[GGA-PBEsol] zinc-blende ZnS (space group F-43m), vacancy-mediated Si diffusion on the Zn sublattice, path: the lowest for long-range travel, charge 0 (remark: not checked against measurements): activation energy for migration = 1.98 eV, pressure derivative of the migration barrier, dE_m/dP = -4.2 Å^3, lowest slope of migration energy vs. tensile biaxial strain in the (001) plane among hop orientations = -97 meV/%, strain derivative of the migration barrier for biaxial strain in the (001) plane (tensile positive), maximum over orientations = 116 meV/%, (∂E_m/∂ε)_min over orientations, uniaxial stress along [110], tension positive = -59 meV/%, maximum strain derivative of the migration barrier over orientations, uniaxial stress along [110] (tensile strain positive) = 64 meV/%
[GGA-PBEsol] single Zn adatom at a close-packed step of V(110) (remark: the same calculation in r2SCAN+rVV10 missed its lab check on barriers): terrace hopping barrier, upper terrace = 0.094 eV, hop barrier for an adatom attached at the step's foot, moving along the step = 0.190 eV, downhill hopping barrier across the step, from the upper edge = 0.513 eV, E_ES (hopping), descent saddle relative to terrace saddle = 0.524 eV, step-descent barrier by exchange, from the upper step edge = 0.473 eV, Ehrlich–Schwöbel barrier via atomic exchange (saddle-point energy at the step minus that on the terrace) = 0.484 eV
[HSE06//r²SCAN+rVV10] F-covered AlN(0001) having three F atoms for each four uppermost Al, at an adsorbed HF coverage of 6.0 nm⁻², reaction HF(g) → HF(surface, split or whole), 1.00 nm² cell (remark: not checked against measurements; a rebuilt layer, which a real surface needn't reach; the polar slab has an unscreened field): integral reaction energy at this coverage, averaged from zero coverage = -1.98 eV, avg. reaction energy, initial coverage 4.0 nm⁻², final coverage as stated = -1.84 eV
[r2SCAN meta-GGA] low-density a-InGaZnO4 model with ρ = 4.75 g·cm⁻³, Ga atom (neighbours O at 1.79, 1.83, 1.89 and 1.94 Å; nearest metal Zn at 2.89 Å; 6.19 Å from the defect) at an O vacancy holding one H (charge 0; as H on metal; the missing O was bonded to 1 Ga and 2 Zn; nearest metals Ga at 1.7 Å, Zn at 2.8 Å, Zn at 2.8 Å, In at 3.0 Å and In at 3.6 Å) (remark: a learned potential made the glass; this form is never the stable one in HSE06): s-projected atomic spin population (PAW sphere) = 0.005 electrons, α minus β p-electron population in the atom's PAW sphere = 0.004 electrons, d-orbital spin population in the atom's PAW sphere = 0.001 electrons
[ωB97X-D3(BJ)] gas-phase TS for protolytic formation of Ti(OH)2F2 from Ti(OH)F3 and H2O with release of HF, singlet path: absolute frequency of the imaginary mode = 553 cm-1, Hirshfeld charge of the first reactant fragment = -0.07 e
[r²SCAN+rVV10 on rev-vdW-DF2 geometries] bare β-Mo2N(001), ordered monolayer of the phosphonic acid C4H11O3P (R-PO(OH)2 → RPO3H* + ½ H2, R = butyl), 3.69 molecules per nm², 2 per cell (remark: this kind of calculation missed its lab check; r2SCAN+rVV10's magnetism here may be an artefact; such changes were mostly too negative; protons moved, so the layer isn't quite the equation's product): change in work function after coating (Δφ) = -0.93 eV
[r2SCAN meta-GGA] Ca-substituted m-phase Hf0.5Zr0.5O2 (P21/c) with a Ca cation fraction of 6.25% and a compensating O-vacancy fraction of 3.12%, clamped to the polar phase's (001) plane at 0% biaxial strain, in its own lowest orientation, one quasi-random Hf15Zr15Ca2O62 cell (remark: not checked against measurements): film energy relative to the polar orthorhombic phase (Pca2_1) film = -33.1 meV per formula unit
[r2SCAN meta-GGA] amorphous Ga-Zn-O with Ga:Zn = 2:1, O atom (bonded to 2 Ga and 1 Zn at 1.88 to 1.93 Å), defect-free, quenched sample 7 (remark: such values missed their lab check; a learned potential made the glass): NQCC C_Q for ¹⁷O = 5.68 MHz, electric field gradient asymmetry parameter = 0.44
[GGA-PBEsol] polar orthorhombic (Pca21) HfO2 with Se on 3.12% of the anion sites, stress-free, Hf32O62Se2 cell, uniform polarization reversal through the tetragonal structure (remark: the same calculation in r2SCAN+rVV10 missed its lab check; the tetragonal structure is distorted; real films switch at far lower fields): forward intrinsic coercive field (maximum-slope estimate from the switching path) = 15.7 MV/cm, intrinsic E_c from the steepest slope of the path (backward) = 23.1 MV/cm
[DD-PBE0 on HSE06 geometries] β-gallium sesquioxide, Li–N defect pair (Li_Ga–N_O), charge +2, spin 1/2, on the Ga site with 4 O at a mean 1.84 Å and the O site with 3 Ga at a mean 1.87 Å, about C1 symmetry, nucleus: Ga with 6 O at 1.91 to 2.17 Å, 3.03 Å from the atom with the most spin (remark: the isotropic part lacks core polarization): ⁶⁹Ga isotropic hyperfine coupling = 33.6 MHz, axial hyperfine coupling constant b of ⁶⁹Ga (with A∥ = a + 2b) = 4.17 MHz
[GGA-PBEsol] CoAl (space group Pm-3m), in biaxial tension in (111), equal strains in the plane, free along its normal (remark: not checked against measurements): biaxial σ_ideal (true stress, first peak) = 35.4 GPa, biaxial engineering strain ε_peak corresponding to the peak stress = 20 %
[HSE06 hybrid DFT] slab of GaN with Si3N4-covered polar faces, Si atom (bonded to 3 N at 1.75 to 1.83 Å and 1 Si at 2.57 Å; 1.3 Å from the defect's centre; 3.3 Å into the amorphous Si3N4 from the interface at the N face (000-1) of GaN) at an N vacancy (charge +1; 4.0 Å into the amorphous Si3N4 from the interface at the N face (000-1) of GaN) in a stack (remark: one small model of the interface): silicon partial atomic charge (IAO scheme, ground state) = 0.92 e
[r²SCAN+rVV10//rev-vdW-DF2] conversion of surface-bound CH3CH2OH to surface-bound CH3CHOH and one H adatom on Rh(111) with acac preadsorbed at an areal density of 1.9 nm⁻², 1.57 nm² cell, acac: acetylacetonate (remark: the same calculation in rev-vdW-DF2 missed its lab check on clean surfaces' barriers; the slab's lower magnetic state isn't used): activation energy (E_a) relative to the adsorbed reactant state = 0.88 eV, reverse activation energy relative to the separately adsorbed products = 0.68 eV
[PBEsol on rescaled r²SCAN geometries (VASP)] boron monoarsenide (space group F-43m), Sb substituting for B at the (111) coherent twin boundary, a rotation twin, charge 0, relative to its site in the bulk (remark: not checked against measurements): site energy at 1.1 Å from the fault center toward the anion face (hexagonal stacking) = 0.006 eV, E_site at d = 1.7 Å from the fault center (cation-face side, cubic layer) = -0.364 eV
[HSE06 hybrid DFT] 2H-moly disulfide (space group P6_3/mmc), vacancy–H defect pair (V_S–H_i), 2H polytype, at the measured lattice, charge +1, C3v symmetry: mean H–Mo distance (defect H to 3 Mo neighbours) = 2.051 Å
[HSE06 hybrid DFT] wurtzite GaN (space group P63mc), Al on Ga's site next to Fe on Ga's site, charge 0, spin 5/2, about C1 symmetry, nucleus: N with 3 Ga at 1.95 Å and 1 Fe at 1.97 Å, 1.97 Å from the atom with the most spin: net p-electron spin within the atom's projector augmented-wave sphere = 0.100 electrons
[r2SCAN meta-GGA] monoclinic zirconium(IV) oxide, Zr self-interstitial, net spin 1 μB at charge +1 and 0 μB at charge 0 (remark: this method missed its lab check): (+1/0) level relative to the valence band maximum = 3.69 eV, (+1/0) level's depth below the conduction band minimum = 0.46 eV
[DD-PBE0] Cl dopant at the O site of amorphous Ga-Zn-O with cation ratio Ga:Zn = 5:1 (remark: a learned potential made the glass; not checked against measurements; a lower hop is often missed; one hop doesn't show how mobile it is): σ_site of the lowest single-jump barrier for Cl migration, charge +1 = 0.98 eV
[r2SCAN meta-GGA] SiC (space group F-43m), Ni on Si's site at the Si core of the Lomer edge dislocation, Burgers vector 1/2⟨110⟩, line along ⟨110⟩, glide plane (001), core structure: 5/7 ring, one defect per 12.3 Å of line (remark: this method missed its lab check in Si; the crystal between the cell's cores is strongly sheared): binding energy to the dislocation (positive = attractive) at a Fermi level 0.34 eV above the VBM = 1.43 eV, binding energy to the dislocation (positive = attractive) at a Fermi level 1.66 eV above the VBM = 0.84 eV
[r2SCAN meta-GGA] a-InGaZnO (In:Ga:Zn = 1:4:1), Ga atom (bonded to 5 O; 3.97 Å from the defect) at interstitial H (charge -1; as a hydroxyl; nearest metals Ga at 2.5 Å, Zn at 2.5 Å, Ga at 2.5 Å, Ga at 2.5 Å and Ga at 2.7 Å) (remark: not checked against measurements; a learned potential made the glass; metals trap two of the electrons, and in HSE06 such forms are almost never as stable as charge +1; includes a lasting rearrangement of the glass; without the cell's charged background, about 0.2 eV higher per unit of positive charge; with the core hole its sign may differ): initial-state chemical shift of the Ga 1s binding energy from its mean in the defect-free film = 0.17 eV, initial-state Ga 1s core-level binding energy shift relative to the same atom in the defect-free structure = -0.18 eV
[r2SCAN meta-GGA] amorphous In-Zn oxide (In:Zn = 5:1), O atom (bonded to 5 In; to 4 In without the defect; 3.98 Å from the defect) at an O vacancy (charge 0; the missing O was bonded to 2 In and 1 Zn; nearest metals Zn at 1.7 Å, In at 2.1 Å, In at 2.5 Å, Zn at 2.7 Å and In at 3.0 Å) (remark: not checked against measurements; a learned potential made the glass; it may ionize in a larger cell; with the core hole its sign may differ): initial-state chemical shift of the O 1s binding energy from its mean in the defect-free film = -0.04 eV, initial-state O 1s core-level binding energy shift relative to the same atom in the defect-free structure = 0.03 eV
[DFT-LDA] (Na, Nb) co-substituted perovskite BaTiO3 (4 Na on Ba sites and 4 Nb on Ti sites per 8 formula units), one quasi-random cell, stress-free (remark: not checked against measurements): ΔE vs. 0.5 BaTiO3 (perovskite) + 0.5 NaNbO3 (perovskite) = 118.0 meV per formula unit
[HSE06 hybrid DFT] wurtzite Zn0.67Mg0.33O doped with Sc (8.33% of cation sites), charge-compensated by cation vacancies (4.17% of cation sites), stress-free, one quasi-random Zn26Mg16Sc4O48 cell, single domain (remark: the same calculation in r2SCAN+rVV10 missed its lab check; functionals disagree widely): effective piezoelectric coefficient d33,f of a clamped film along c = 14.69 pm/V
[r²SCAN ΔSCF on r²SCAN+rVV10 geometries] HfO2(001) (monoclinic, clean surface), surface Hf atom (bonded to 5 O, and to O of the adsorbate; 0.8 Å below the adsorbate-free surface's top heavy atom) beside intact adsorbed CO2, coverage 0.95 per nm² (remark: its lab check passed, but had no case like this; the surface is metastable, as it has a lower form; less sure for a transition metal in a compound): Hf 4f7/2 binding energy shift relative to the substrate peak = 0.13 eV, initial-state contribution to the Hf 4f7/2 core-level shift relative to the substrate peak = -0.05 eV, final-state term of ΔE_B(Hf 4f7/2) relative to the substrate peak = 0.18 eV